Calculations on polar orthorhombic (Pca21) HfO2 with Y on 6.25% of the cation sites, Ti on 3.12% of the cation sites and compensating vacancies on 1.56% of the O sites (stress-free, one quasi-random Hf29Y2TiO63 cell, uniform polarization reversal with oxygen crossing the cation planes, through Pbcm) with r2SCAN+rVV10 (remark: this method missed its lab check; real films switch at far lower fields) yield a forward intrinsic coercive field (maximum-slope estimate from the switching path) of 16.9 MV/cm and an intrinsic coercive field for backward switching, from the steepest slope of the energy path of 18.2 MV/cm.
With ωB97M-V/SMD//B3LYP-D4, we obtain for the second Si–N cleavage intermediate of Si(NH<sub>2</sub>)<sub>2</sub>F-NHSiH<sub>3</sub> (SiN_x cluster model) in aqueous medium with H<sub>3</sub>PO<sub>4</sub> as the attacking reagent (2 further explicit waters, etchant at 1 mol/L, associative path; at this point: adduct) a Wiberg bond index of the Si–N bond to the leaving group of 0.82, a net atomic charge of the silicon centre from intrinsic atomic orbitals of 1.85 e, an IAO atomic charge on the departing N atom of -1.19 e and a Wiberg bond index of the newly formed Si–O bond of 0.66.
With rev-vdW-DF2//r2SCAN+rVV10, we obtain for the reaction ZrCl4 → ZrCl3* + Cl* at a full inhibitor layer of butanethiol (bound by BuSH → C4H9* + S* + ½ H2; 2.7 per nm²), less one molecule per cell, on clean W(110) (lateral cell area: 1.48 nm²) (remark: not checked against measurements) a ΔE, separated reactants → adsorbed products of -2.14 eV.
With PBEsol, we obtain for wurtzite Al<sub>0.83</sub>Sc<sub>0.17</sub>N containing 33.3 at.% gallium relative to total cations (zero stress, one Al<sub>24</sub>Ga<sub>16</sub>Sc<sub>8</sub>N<sub>48</sub> special quasirandom structure (SQS), single-domain) (remark: the same calculation in r2SCAN+rVV10 missed its lab check) a 33 component of the piezoelectric strain tensor d of 8.5 pm/V, a 31 component of the piezoelectric strain tensor d of -3.5 pm/V, a 15 component of the piezoelectric strain tensor d of -3.5 pm/V and a substrate-clamped piezoelectric response d33,f along c of 5.59 pm/V.
Calculations on a Te substitutional on O in monoclinic hafnia [P2<sub>1</sub>/c] (4-coordinate O site, mean O–Hf bond length 2.20 Å, spin-only moments 0 μB (charge +4) and 1 μB (charge +3)) with r²SCAN (remark: it has rearranged away from the named sites; one charge is never the lowest (negative U); an unsure charge correction; such barriers missed their lab check, and real ones can be far lower) yield an E<sub>b</sub> (Marcus), electron capture, q = +4 of 0.21 eV.
With HSE06, we obtain for the O self-interstitial in α-quartz silicon dioxide [P3<sub>2</sub>21] (spin state with total moment 1 μB for defect charge +1 and 0 μB for defect charge 0, metastable form of the defect at charge +1) a transition level ε(0/+1) measured from the VBM of 1.11 eV and a transition level ε(0/+1) measured down from the CBM of 6.71 eV.
With transition-state theory on optB88-vdW//r2SCAN+rVV10, we obtain for the reaction C2H2N3* + H* → triazole at a full inhibitor layer of 1,2,4-triazole (bound by triazole + NH2* → C2H2N3* + NH3; 3.4 per nm²) on amorphous Si<sub>3</sub>N<sub>4</sub> surface with 4.3 NH<sub>2</sub> nm⁻² and 4.3 NH nm⁻² (lateral cell area: 1.16 nm²) (remark: r2SCAN+rVV10 missed its lab check on layers' densities and losses; a higher saddle may lie on the way; its edge-sharing tetrahedra may be unusually reactive; one patch of a glass that a learned potential made; the slab has a lower form) an Arrhenius activation energy for the forward reaction (250 °C) of 1.67 eV and a log10 of the first-order rate constant of the forward reaction in s⁻¹ at 250 °C of -3.5.
Calculations on the reaction FC6H4NH2 → C6H5FN* + H* (by C-H scission) on clean Cu(111) (supercell area 0.88 nm², p<sub>gas</sub> = 10 Pa) with transition-state theory on r2SCAN+rVV10 (remark: this method missed its lab check on sticking probabilities) yield a log10 of the pre-exponential factor for the reaction from the adsorbed state in s⁻¹ at 250 °C of 12.8 and a log10 of the forward rate constant from the adsorbed state (s⁻¹) at 250 °C of 0.5.
With harmonic transition-state theory on RPBE//rev-vdW-DF2, we obtain for the reaction ScCl3* + Al* → ScCl2* + AlCl* on Al/Sc-terminated Al3Sc(111) a log10 k<sub>fwd</sub> (s⁻¹ per site, unit coverages) at 200 °C of 5.0, a log10 k<sub>fwd</sub> (s⁻¹ per site, unit coverages) at 300 °C of 6.3, a log10 k<sub>fwd</sub> (s⁻¹ per site, unit coverages) at 400 °C of 7.3 and a log10 k<sub>b</sub> (s⁻¹ per site, unit coverages) at 300 °C of 9.7.
With r2SCAN with semicore states, we obtain for an O atom (bonded to 4 In at 2.13 to 2.32 Å) in amorphous ternary oxide containing indium and gallium in a mole ratio of 3 to 1 (quenched, defect-free, sample ID 1) (remark: such values missed their lab check; a learned potential made the glass) a NQCC C_Q for ¹⁷O of -2.00 MHz.
Calculations on wurtzite AlN with a Sc cation site fraction of 41.7% and every dopant column along c fully occupied (monodomain state, Al<sub>28</sub>Sc<sub>20</sub>N<sub>48</sub> cell at its equilibrium lattice parameters) with LDA yield a C11 of 301 GPa, a C12 of 168 GPa, a C13 of 144 GPa, a C33 of 151 GPa and a C44 of 108 GPa.
With HSE06, we obtain for a boron–nitrogen divacancy in h-boron nitride (at the measured lattice, charge -1, spin 1/2, about C2v symmetry, nucleus: B with 3 N at 1.40 to 1.50 Å, 1.4 Å from the atom with the most spin, mean of 2 alike) (remark: in a test radical the isotropic part was over 25% off the all-electron value) a principal ¹¹B hyperfine coupling constant of smallest magnitude of 6.57 MHz, an intermediate-magnitude principal value of the ¹¹B hyperfine tensor of 9.17 MHz, a largest-magnitude principal value of the ¹¹B hyperfine tensor of 23.7 MHz and a core-polarization contribution to the ¹¹B isotropic hyperfine coupling constant of 0.21 MHz.
Calculations on the gas-phase ion-pair formation e⁻ + As(iPr)Cl2 → As(iPr)Cl⁺ + Cl⁻ + e⁻ with B2GP-PLYP-D3(BJ)//ωB97X-D3(BJ) (remark: not checked against measurements) yield a 0 K thermochemical limit for the reaction of 7.71 eV.
With HSE06 on r2SCAN geometries, we obtain for a Ga atom (neighbours O at 1.84, 1.84, 1.86 and 1.89 Å; nearest metal Ga at 2.92 Å; 4.32 Å from the defect) at an O vacancy (charge +1; the missing O was bonded to 1 In and 2 Ga; nearest metals Ga at 1.8 Å, In at 2.0 Å, Ga at 2.5 Å, Ga at 3.4 Å and Ga at 3.5 Å) in amorphous ternary oxide containing indium and gallium in a mole ratio of 1 to 5 (remark: not checked against measurements; a learned potential made the glass; this method's Ga and In couplings were 30 to 70% too small in two measured radicals; the isotropic part lacks core polarization) a ⁶⁹Ga isotropic hyperfine coupling constant of 99.0 MHz, a smallest-magnitude principal value of the ⁶⁹Ga hyperfine tensor of 95.0 MHz, a ⁶⁹Ga hyperfine tensor eigenvalue of second-largest magnitude of 95.0 MHz and a principal ⁶⁹Ga hyperfine coupling constant of largest magnitude of 105 MHz.
With PBE0-D3(BJ)//ωB97X-D3(BJ), we obtain for the gas-phase dissociative electron attachment e⁻ + AcOMe → CH3C(O)OCH2 + H⁻ (parent molecule: methyl acetate) (remark: not checked against measurements; a structure keeps a stray imaginary mode) a 0 K thermochemical limit for the reaction of 3.43 eV.
With r2SCAN on HSE06 geometries, we obtain for a N substitutional on O in magnesia (charge 0, spin 1/2, about D3d symmetry, nucleus: Mg with 5 O at 2.07 to 2.12 Å and 1 N at 2.14 Å, 2.14 Å from the atom with the most spin, mean of 6 alike) a ²⁵Mg quadrupolar coupling constant C<sub>Q</sub> of -2.93 MHz and a net spin within the atom's Voronoi cell of 0.009 electrons.
Calculations on N at a vacancy trap on the Al sublattice of tetragonal copper dialuminide [I4/mcm] (nitrogen with 4 Al in its first coordination shell) with r²SCAN yield a ħω_min of the three N normal modes (frozen host) of 67 meV, an energy quantum of the second-highest of the three localised nitrogen vibrations with the host held fixed of 67 meV and a highest N vibrational frequency ħω in the rigid-lattice approximation of 76 meV.
With r²SCAN, we obtain for an In atom (with a share of the trapped electrons; neighbours O at 2.06, 2.10, 2.24 and 2.60 Å; nearest metal In at 2.78 Å; 4.71 Å from the defect) at interstitial H (charge -1; as a hydroxyl; nearest metals Zn at 2.3 Å, Zn at 2.6 Å, In at 2.9 Å, In at 3.0 Å and In at 3.3 Å) in low-density non-crystalline InGaZnO<sub>4</sub> (mass density 5.24 g/cm³) (remark: not checked against measurements; a learned potential made the glass; metals trap two of the electrons, and in HSE06 such forms are almost never as stable as charge +1; without the cell's charged background, about 0.2 eV higher per unit of positive charge; with the core hole its sign may differ) an In 1s XPS binding energy shift (initial-state approximation) referenced to the mean of all In sites in the defect-free film of 0.74 eV and an initial-state contribution to the In 1s binding energy shift, referenced to the same atom with no defect present of -0.37 eV.
With DLPNO-CCSD(T)/CBS//B3LYP-D4 plus ωB97M-V/SMD solvation, we obtain for Si–O bond cleavage in the silicon cluster model SiH<sub>2</sub>(SiH<sub>3</sub>)-OH by HF in aqueous solution (1 M etchant, 3 more waters treated explicitly, associative channel) (remark: this method missed its lab check) a G<sub>rel</sub> of the reactant complex (RC) at 25 °C, with the infinitely separated reactants set to zero of 23.6 kJ/mol, a ΔG of the first intermediate (adduct) vs. separated reactants at 25 °C of 70.4 kJ/mol, a relative Gibbs energy of the adduct INT2 (25 °C, separated reactants as zero) of 11.5 kJ/mol and a Gibbs free energy of the product complex relative to the separated reactants at 25 °C of 10.7 kJ/mol.
Calculations on La/Ta co-doped tetragonal Hf<sub>0.5</sub>Zr<sub>0.5</sub>O<sub>2</sub> (P42/nmc) with 3.12% La and 3.12% Ta on the cation sites (zero pressure, one Hf<sub>15</sub>Zr<sub>15</sub>LaTaO<sub>64</sub> SQS) with HSE06 on r2SCAN+rVV10 geometries (remark: not checked against measurements) yield a HOMO energy relative to the polar Pca2_1 phase, anion-aligned of -0.15 eV and a ΔE<sub>CBM</sub> vs polar Pca21 phase (anion alignment) of 0.12 eV.
Calculations on Au at the coincidence interface of Cu(111) with β-Si3N4(0001) (most stable interstitial site, one solute atom per 0.50 nm², matched at 9:1 surface cells, rotated by 0°, Si3N4 strained by -0.3% and -0.3%) with r²SCAN (remark: not checked against measurements; an idealized interface, with no sites tried inside the Si3N4) yield an E<sub>seg</sub> vs. substitutional solute in bulk Cu (E<sub>seg</sub> < 0: segregation favored) of 1.33 eV.
Calculations on the reaction SiBr3Cl* → SiBr3* + Cl* on Si-terminated tetragonal MoSi2(112) with RPBE//rev-vdW-DF2 (remark: the reactant is unbound in this method, so this means little) yield an E<sub>a</sub> from the adsorbed reactant of 0.71 eV.
Calculations on C on O's site next to Cl on O's site in alpha-Al2O3 [R-3c] (charge +1) with r²SCAN yield an average Bader charge of 2 Al atoms 2.6 Å from the defect center of 2.50 e, a Bader atomic charge at a single Al site (distance to defect centre: 2.8 Å) of 2.49 e, a Bader atomic charge at a single O site (distance to defect centre: 3.1 Å) of -1.68 e, a Bader atomic charge at a single O site (distance to defect centre: 3.2 Å) of -1.67 e, a Bader atomic charge at a single O site (distance to defect centre: 3.3 Å) of -1.68 e and an average Bader charge of 2 O atoms 3.6 Å from the defect center of -1.67 e.
With PBE0-D3(BJ)//ωB97X-D3(BJ), we obtain for the reaction SnCl(OH)(g) → SnCl(g) + OH(g) (remark: not checked against measurements) a BDE at 0 K of 3.88 eV.